Calculated properties

When ZrSnO₄ [Cmmm, #65] is calculated with HSE, the theoretical direct band gap is 3.90 eV and the theoretical band gap with SOC is 3.90 eV.